## F6NO2P (space group #12)
DD-PBE0 results
theoretical band gap: 9.9 eV

## BiO4Sb (space group #141), lattice parameters set to BiVO4 values
DSH results
theoretical band gap: 4.0 eV